With DFT (PBEsol), we obtain for a neutral Ir-on-Ga antisite defect (site 1 of 3) in Y2RuIr3Ga4 (P-4m2, tetragonal) (30-atom cell) a density of states within about 0.4 eV of the Fermi energy of 0.633 states/eV per atom.
With r2SCAN meta-GGA, we obtain for the (110) facet of PtNiGa (C2/m, monoclinic) (10.2 Å film) a mean nearest-neighbour (NN) spacing of 2.486 angstrom, a distance between the top and bottom atomic planes of the slab of 9.097 angstrom and a shortest nearest-neighbor distance of 2.450 angstrom.
Calculations on the (110) facet of HfAgCuIn (F-43m, cubic) (13.8 Å film) with r2SCAN meta-GGA yield a mean nearest-neighbour (NN) spacing of 2.736 angstrom.
Calculations on Fe9PtNi2 (P4/mmm, tetragonal) with PBEsol+DMFT yield a largest lasting magnetic moment of any d shell in the paramagnetic regime of 2.154 μ_B and a max. instantaneous d moment of 2.543 μ_B.